With r2SCAN, we obtain for Co$_{3}$RhSi$_{2}$ [R$\bar{3}$m] a volume of 11.5 Å³ per atom. With r2SCAN, we obtain for Ti11Mn8SnH8 [C2/m] a shear modulus of 45 GPa and a Young's modulus of 115 GPa. With r2SCAN, we obtain for Y$_{8}$Si [P$\bar{3}$m1] (remark: the magnetic order is undecided) a magnetic moment of 0.02 μB per atom. Calculations on the (111) surface of MnFe6Si [Cmmm] with r2SCAN yield a surface energy of 2.42 J/m². Calculations on Fe$_{12}$BP$_{5}$ [P$\bar{6}$2m] with r2SCAN with spin-orbit coupling, self-consistent yield a self-consistent anisotropy constant K in r2SCAN of 1.09 MJ/m³ and a self-consistent anisotropy energy per magnetic atom in r2SCAN of 0.108 meV. With r2SCAN+rVV10, we obtain for SiN$_{2}$O$_{7}$ [P$\bar{1}$] (remark: the magnetic order is undecided) a largest atomic moment of 0.57 μB, a magnetisation of 0.09 T and a lead of parallel spins over the best other order of 0.0 meV per magnetic atom. Calculations on Co3WN5 [P3m1] with r2SCAN yield a formation energy of -0.01 eV per atom. Calculations on YGe3N3 [P-3m1] with r2SCAN yield a formation energy of -0.30 eV per atom.